r²SCAN gives a hafnium atom occupying a tin lattice site in ilmenite-type CaSnO3 (1 in 8) a length of lattice vector a of 5.509 Å, a c of 15.29 Å, a ⟨dNN⟩ (dopant site, 6-fold coordination) of 2.102 Å and a relative change in mean atomic volume of 0.150 %.